Calculated properties

* CrPt₂Rh₅ [I4/mmm, No. 139]: r2SCAN meta-GGA interband imaginary permittivity ε″ at 0.5 eV 165, interband imaginary permittivity ε″ at 0.75 eV 87, interband imaginary permittivity ε″ at 1 eV 64, interband imaginary permittivity ε″ at 1.25 eV 59, interband imaginary permittivity ε″ at 1.5 eV 45, interband imaginary permittivity ε″ at 2 eV 34